Fe3O4 (space group Amm2), Pt substituting for Fe (site 1 of 2), 1 in 18 | HSE | total magnetic moment per cell: 4 μB | largest local magnetic moment (spin contribution): 4.126 μB
ZnKB₃O₆ (space group No. 2), neutral zinc interstitial (Znᵢ), relative to the pure elements, supercell of 44 atoms | r²SCAN+D4 | ΔEf: 2.5 eV
V3W (space group P4/mmm), Mo substituting for W, 1 in 8 | MACE-MPA-0 (machine-learned potential) | ΔE_sub: 0.0 eV
Co₂Ir (space group No. 12), (001) face, 17.5 Å thick layer | GAM | electronic density of states near the Fermi level (within about 0.2 eV): 1.039 states/eV per atom | spin polarisation near the Fermi level: -57.38 % | largest local magnetic moment (spin contribution): 1.993 μB
ordered Cs₀.₂₅Rb₀.₂₅Li₀.₅Br (space group No. 44) | PBEsol+D3 | formation energy per atom: -2.0 eV per atom
ordered W₀.₂₅Mo₀.₇₅C (space group No. 31), neutral carbon vacancy (VC) (next to 4 Mo and 2 W), 32 atoms per supercell | HSE | electronic density of states near the Fermi level (within about 0.4 eV): 0.178 states/eV per atom
Pt₈Cr₂V (space group No. 71) | LDA | electronic density of states near the Fermi level (within about 0.4 eV): 0.898 states/eV per atom | spin polarisation near the Fermi level: 28.48 % | largest local magnetic moment (spin contribution): 2.557 μB
SnPtLa (space group No. 157), neutral platinum vacancy (VPt) (next to 3 La and 6 Sn), 27 atoms per supercell | MGGAC | electronic density of states near the Fermi level (within about 0.4 eV): 0.414 states/eV per atom
Ti₅Se₄ (space group No. 87), boron on the selenium site (BSe), on 1 of 12 sublattice sites | MS-B86bl | electronic density of states near the Fermi level (within about 0.4 eV): 0.802 states/eV per atom
Ag₅Au₇ (space group No. 12), zinc on the silver site (ZnAg) (next to 5 Ag and 7 Au), on 1 of 15 sublattice sites | HSE (remark: doubtful) | electronic density of states near the Fermi level (within about 0.4 eV): 0.202 states/eV per atom
Ga₃N₂P (space group No. 44), (100) face, 10.2 Å thick layer | BEEF-vdW (remark: doubtful: it includes the strain energy of another functional's geometry) | surface energy per unit area: 0.9 J m⁻²
Ti₂Se₃ (space group No. 167), (10-11) face, 10.3 Å thick layer | HSE | VBM depth below vacuum: 5.2 eV
Ni₃Ti₂Si₄ (space group No. 164), (11-20) face, 7.6 Å thick layer | HSE12s (remark: doubtful: it includes the strain energy of another functional's geometry) | surface energy per unit area: 1.9 J m⁻²
AlPtLi₂ (space group No. 216), (110) face, 6.4 Å thick layer | PET-MAD-S 1.6 (machine-learned potential) | surface energy per unit area: 1.1 J m⁻²
ordered Mg₀.₅Zn₀.₅Te (space group No. 33), (010) face, 13.3 Å thick layer | r²SCAN | computed smallest valence-to-conduction band gap at the same k-point: 2.800 eV
Ag4CuAuN2Te8 (space group P-4) | PET-MAD-S 1.6 (machine-learned potential) | V/N: 26 Å3/atom
In₅Rh₂ (space group No. 12), (110) face, 11.1 Å thick layer | GGA-PBEsol | E_vac − EF: 4.3 eV
Ta3AlB8 (space group P6/mmm), neutral Ta-on-Al antisite, 48-atom cell | r²SCAN | electronic density of states near the Fermi level (within about 0.4 eV): 0.252 states/eV per atom
TaS₂ (space group No. 136) | HISS | computed VBM–CBM gap: 0.0 eV
B1 BaO, cesium on the barium site (CsBa), on 1 of 27 sublattice sites | r²SCAN+D3(BJ)-ATM | ΔE_sub: 4.0 eV
Pt₁₂W (space group No. 204), (001) face, 7.4 Å thick layer | HSE (remark: doubtful: it includes the strain energy of another functional's geometry) | surface energy per unit area: 1.8 J m⁻²
V₃TiC₂Ge₂ (space group No. 156), neutral germanium-on-vanadium antisite (Ge(V)) (site 2 of 3), 32 atoms per supercell | vdW-DF3-opt1 | electronic density of states near the Fermi level (within about 0.4 eV): 0.618 states/eV per atom
SrUSe2O8 (space group P-1), neutral O vacancy (site 2 of 8), 24-atom cell | GGA-PBEsol | computed largest energy gap near the Fermi level: 2.373 eV | computed E_gap (HOMO-LUMO): 0.044 eV
Co₆Ti₇ (space group No. 166), (10-11) face, 4.2 Å thick layer | r²SCAN (remark: doubtful) | computed VBM–CBM gap: 0.0 eV